bare Mo(110), O atom (bonded to C and Si) of intact adsorbed Si(OEt)4, coverage 0.89 per nm² by r2SCAN on r2SCAN+rVV10 geometries (remark: partly dissociated, with a bond stretched by over 18%; the hole is probably overscreened in this small cell) → q$_{Bader}$(O) with the core hole (hole charge included) -0.80 e, Bader electrons gained by the adsorbate upon core-hole creation (overestimates the charge transfer) 0.61
In-Ga-Zn oxide (amorphous, 1:3:2 metal atomic ratio), O atom (bonded to 1 In, 1 Ga and 1 Zn at 1.85 to 2.08 Å) (the lower in coupling of 2 such), pristine structure from quench run 4 by r2SCAN with semicore states (remark: such values missed their lab check; a learned potential made the glass) → C_Q (e²qQ/h) of ¹⁷O 4.12 MHz
vapor-phase conversion of MoOF$_4$ and SiH$_2$Cl$_2$ into MoH(O)F$_3$ and SiHCl$_2$F by exchange of ligands by ωB97X-D3(BJ) → activation entropy at 298 K and 1 bar relative to the separated reactants on the singlet surface -169.4 J/(mol K), zero-point vibrational energy contribution to the enthalpy of activation from separated reactants along the singlet path 5.2 kJ mol⁻¹
amorphous Si3N4 with 4.3 NH2 and 4.3 NH per nm², reaction RuO4 → RuO4* (in which the surface's Si-N bond parts) at a full inhibitor layer of benzotriazole (bound by benzotriazole + NH2* → C6H4N3* + NH3; 3.4 per nm²), less one molecule per cell,, 1.16 nm² cell, gas at 10 Pa by transition-state theory on rev-vdW-DF2//r2SCAN+rVV10 (remark: not checked against measurements; from a constrained structure, not a true saddle; its edge-sharing tetrahedra may be unusually reactive; one patch of a glass that a learned potential made; the final products' energy is unknown; the slab has a lower form; with estimated vibrations) → log10 of the net turnover frequency in s⁻¹ at 150 °C, neglecting competing reactions -47.0, log10 of the net turnover frequency in s⁻¹ at 250 °C, neglecting competing reactions -37.9, log10 of the net turnover frequency in s⁻¹ at 350 °C, neglecting competing reactions -31.6
SiO$_2$ on the polar planes of GaN, Ga atom (bonded to 3 O at 1.78 to 1.92 Å and 1 N at 1.97 Å; 2.5 Å from the defect's centre; 1.2 Å into the amorphous SiO2 from the interface at the N face (000-1) of GaN) at interstitial H (charge +1; 3.6 Å into the amorphous SiO2 from the interface at the N face (000-1) of GaN) in a stack by DFT-HSE06 (remark: one small model of the interface) → Ga IAO charge (ground state) 1.11 e
Al(Me-amd)(CH3) adsorbed on Ru(10-15), Me-amd: N,N'-dimethylacetamidinate by rev-vdW-DF2 (remark: this method missed its lab check; some starts fell apart, so it may be short-lived) → E$_f$ (vs. Al(s), CH$_4$(g), NH$_3$(g), H$_2$(g)) 0.60 eV
Sn single atom + V_S(top) in free-standing GaS monolayer, at the top of the penetration barrier by r2SCAN+rVV10 → sheet distortion energy (E$_{dist}$) 5.03 eV
monoclinic hafnium dioxide, O vacancy paired with Ti substituting for Hf, charge 0, spin 1, on the O site with 3 Hf at a mean 2.08 Å, about C1 symmetry, nucleus: Ti with 6 O at 2.04 to 2.26 Å, part of the defect and with the most spin by DD-PBE0 on HSE06 geometries (remark: not checked against measurements; the sign means little, as η is near 1) → nuclear quadrupole coupling constant C$_Q$ of ⁴⁷Ti -40.4 MHz